DFT results

trirutile nickel tantalate; r2SCAN+U with the gap of HSE06, with independent particles; k (film, λ = 193 nm): 1.39; real part of the film's complex refractive index at 193 nm: 2.39
ScRe2B4 in Immm, orthorhombic; r2SCAN, with independent particles; k (film, λ = 193 nm): 2.03; real part of the film's complex refractive index at 193 nm: 1.93; layer thickness d (OD = 3, λ = 193 nm): 52 nm
LaIr3SiB in P-6m2; r2SCAN, with independent particles; k (film, λ = 193 nm): 1.84; real part of the film's complex refractive index at 193 nm: 2.45; layer thickness d (OD = 3, λ = 193 nm): 56 nm
Sn3WO6 in P-1; r2SCAN with the gap of HSE06, with independent particles; k (film, λ = 193 nm): 1.31; real part of the film's complex refractive index at 193 nm: 2.14
Mn5Sn7 in I4mm, tetragonal; r2SCAN, with independent particles; k (film, λ = 193 nm): 2.24; real part of the film's complex refractive index at 193 nm: 0.95; layer thickness d (OD = 3, λ = 193 nm): 50 nm
lead metastannate in R-3, rhombohedral; r2SCAN+rVV10 with the gap of HSE06, with independent particles; k (film, λ = 193 nm): 1.18; real part of the film's complex refractive index at 193 nm: 2.03
WReB in P4/mbm, tetragonal; r2SCAN, with independent particles; k (film, λ = 193 nm): 2.38; real part of the film's complex refractive index at 193 nm: 2.17; layer thickness d (OD = 3, λ = 193 nm): 44 nm
Rh13Ag3In14 in P4/mmm, tetragonal; r2SCAN, with independent particles; k (film, λ = 193 nm): 1.87; real part of the film's complex refractive index at 193 nm: 2.35; layer thickness d (OD = 3, λ = 193 nm): 56 nm
TiVSiO6 in P4_2nm, tetragonal; r2SCAN+U with the gap of HSE06, with independent particles; k (film, λ = 193 nm): 1.12; real part of the film's complex refractive index at 193 nm: 2.03
TaNiB2 in Pnma, orthorhombic; r2SCAN, with independent particles; k (film, λ = 193 nm): 2.05; real part of the film's complex refractive index at 193 nm: 2.08; layer thickness d (OD = 3, λ = 193 nm): 51 nm
TaOsAs in Pnma, orthorhombic; r2SCAN, with independent particles; k (film, λ = 193 nm): 2.24; real part of the film's complex refractive index at 193 nm: 2.38; layer thickness d (OD = 3, λ = 193 nm): 46 nm
Ta2B2As in R-3m, rhombohedral; r2SCAN, with independent particles; k (film, λ = 193 nm): 2.57; real part of the film's complex refractive index at 193 nm: 2.28
SrRe3OsSi2 in Amm2, orthorhombic; r2SCAN, with independent particles; k (film, λ = 193 nm): 2.29; real part of the film's complex refractive index at 193 nm: 1.62; layer thickness d (OD = 3, λ = 193 nm): 47 nm
pyrochlore yttrium dititanate in Fd-3m, cubic; r2SCAN with the gap of HSE06, with independent particles; k (film, λ = 193 nm): 0.89; real part of the film's complex refractive index at 193 nm: 1.96
La3MgS4 in R-3m; r2SCAN, with independent particles; k (film, λ = 193 nm): 1.81; real part of the film's complex refractive index at 193 nm: 2.41
Ta6Nb4O7 in P4/mmm, tetragonal; r2SCAN, with independent particles; k (film, λ = 193 nm): 1.97; real part of the film's complex refractive index at 193 nm: 1.59; layer thickness d (OD = 3, λ = 193 nm): 55 nm
ordered Ga0.5Al0.5SeBr in Pm, monoclinic; r2SCAN with the gap of HSE06, with independent particles; k (film, λ = 193 nm): 1.28; real part of the film's complex refractive index at 193 nm: 2.69
ordered GaTiTa0.75Nb0.25O6 in Pm, monoclinic; r2SCAN with the gap of HSE06, with independent particles; k (film, λ = 193 nm): 1.11; real part of the film's complex refractive index at 193 nm: 2.31
TlGa3Al4I16 in P1; r2SCAN with the gap of HSE06, with independent particles; k (film, λ = 193 nm): 1.15; real part of the film's complex refractive index at 193 nm: 2.16
NbNiB in Pnma; r2SCAN, with independent particles; k (film, λ = 193 nm): 2.51; real part of the film's complex refractive index at 193 nm: 1.80; layer thickness d (OD = 3, λ = 193 nm): 42 nm
NbVO4 in C2/m, monoclinic; r2SCAN+U with the gap of HSE06, with independent particles; k (film, λ = 193 nm): 0.75; real part of the film's complex refractive index at 193 nm: 2.81
GdInWO6 in Pna21; r2SCAN with the gap of HSE06, with independent particles; k (film, λ = 193 nm): 1.29; real part of the film's complex refractive index at 193 nm: 2.05
Rb2Y2Al2OS6 in P-31m, trigonal; r2SCAN with the gap of HSE06, with independent particles; k (film, λ = 193 nm): 0.98; real part of the film's complex refractive index at 193 nm: 2.42
Sb2O2ClF in Pc, monoclinic; r2SCAN+rVV10 with the gap of HSE06, with independent particles; k (film, λ = 193 nm): 1.27; real part of the film's complex refractive index at 193 nm: 2.29
ordered RbInTe0.5S1.5 in Fmm2, orthorhombic; r2SCAN+rVV10 with the gap of HSE06, with independent particles; k (film, λ = 193 nm): 1.60; real part of the film's complex refractive index at 193 nm: 2.39
TiSe5 in Cmcm, orthorhombic; r2SCAN+D4, with independent particles; k (film, λ = 193 nm): 1.38; real part of the film's complex refractive index at 193 nm: 1.15
LiIr2Ga2Sn in P6_3/mmc, hexagonal; r2SCAN, with independent particles; k (film, λ = 193 nm): 1.85; real part of the film's complex refractive index at 193 nm: 1.94; layer thickness d (OD = 3, λ = 193 nm): 57 nm
MnOsAl3 in I4mm, tetragonal; r2SCAN, with independent particles; k (film, λ = 193 nm): 2.33; real part of the film's complex refractive index at 193 nm: 2.19; layer thickness d (OD = 3, λ = 193 nm): 45 nm
ordered ZnIn3.75Ga0.25ON4 in P1, triclinic; r2SCAN+rVV10 with the gap of HSE06, with independent particles; k (film, λ = 193 nm): 1.20
Li3PSe4 in Pmn21; r2SCAN+rVV10 with the gap of HSE06, with independent particles; k (film, λ = 193 nm): 0.90; real part of the film's complex refractive index at 193 nm: 2.02
BiSbCl6 in Pmn2_1, orthorhombic; r2SCAN with the gap of HSE06, with independent particles; k (film, λ = 193 nm): 1.64; real part of the film's complex refractive index at 193 nm: 2.08
MgZn2N2 in Ibca, orthorhombic; r2SCAN with the gap of HSE06, with independent particles; k (film, λ = 193 nm): 1.37; real part of the film's complex refractive index at 193 nm: 2.42